1. Na₅PO₄Te [P4/nmm]: PBEsol lowest zone-center optical phonon frequency (negative if imaginary) 28.12 cm⁻¹, one-third of the trace of the high-frequency dielectric tensor 2.988, isotropically averaged refractive index n(λ → ∞) 1.729, signed birefringence (n_ε − n_ω) -0.013